Calculated properties

r2SCAN with HSE06's edges run on Ga2 Mg1 Sc2 (P4/mbm) finished: n-type Schottky barrier height on GaN(10−10) (r2SCAN with HSE06 band edges) = 1.03 eV, p-type Schottky barrier height on GaN(10−10) (r2SCAN with HSE06 band edges) = 2.17 eV